crystal	space group	method	theoretical least direct gap [eV]
HfY$_{2}$O$_{4}$Cl$_{2}$	I4/mmm	HSE06	6.21